Simulation summary

Task: estimate the r2SCAN result for AgCuInGaTe4 (I-4).
Answer: a-axis lattice thermal conductivity at room temperature (r2SCAN, phonon BTE) 3.73 W m-1 K-1, lattice thermal conductivity along the b axis at room temperature (BTE, r2SCAN) 3.73 W m-1 K-1, c-axis κ_lat at room temperature from first-principles Boltzmann transport (r²SCAN) 3.45 W m-1 K-1, phonon mean free path at 50% cumulative lattice thermal conductivity at room temperature (BTE, r2SCAN) 127.7 nm, lattice contribution to the thermal conductivity at room temperature (directional average, single isotope per element, r2SCAN + BTE) 3.66 W m-1 K-1 and four-phonon scattering fraction for heat-carrying modes at room temperature from the Boltzmann transport equation with r2SCAN 18.4 %

Task: estimate the r2SCAN result for ScAlCO (P63mc).
Answer: a-axis lattice thermal conductivity at room temperature (r2SCAN, phonon BTE) 27.71 W m-1 K-1, lattice thermal conductivity along the b axis at room temperature (BTE, r2SCAN) 27.71 W m-1 K-1, c-axis κ_lat at room temperature from first-principles Boltzmann transport (r²SCAN) 23.79 W m-1 K-1, phonon mean free path at 50% cumulative lattice thermal conductivity at room temperature (BTE, r2SCAN) 55.5 nm, lattice contribution to the thermal conductivity at room temperature (directional average, single isotope per element, r2SCAN + BTE) 26.43 W m-1 K-1 and four-phonon scattering fraction for heat-carrying modes at room temperature from the Boltzmann transport equation with r2SCAN 3.4 %

Task: estimate the r2SCAN+rVV10 result for rhombohedral BiAlO3 (R3c).
Answer: a-axis lattice thermal conductivity at room temperature (r2SCAN, phonon BTE) 4.91 W m-1 K-1, lattice thermal conductivity along the b axis at room temperature (BTE, r2SCAN) 4.91 W m-1 K-1, c-axis κ_lat at room temperature from first-principles Boltzmann transport (r²SCAN) 5.30 W m-1 K-1, phonon mean free path at 50% cumulative lattice thermal conductivity at room temperature (BTE, r2SCAN) 42.7 nm, lattice contribution to the thermal conductivity at room temperature (directional average, single isotope per element, r2SCAN + BTE) 5.04 W m-1 K-1 and four-phonon scattering fraction for heat-carrying modes at room temperature from the Boltzmann transport equation with r2SCAN 12.8 %

Task: estimate the r2SCAN result for europium yttrium oxide (EuY2O4) (Fd-3m) (remark: without scattering by spins).
Answer: a-axis lattice thermal conductivity at room temperature (r2SCAN, phonon BTE) 14.53 W m-1 K-1, lattice thermal conductivity along the b axis at room temperature (BTE, r2SCAN) 14.53 W m-1 K-1, c-axis κ_lat at room temperature from first-principles Boltzmann transport (r²SCAN) 14.53 W m-1 K-1, lattice contribution to the thermal conductivity at room temperature (directional average, single isotope per element, r2SCAN + BTE) 14.57 W m-1 K-1 and largest principal value of the r2SCAN BTE lattice thermal conductivity tensor at room temperature 14.53 W m-1 K-1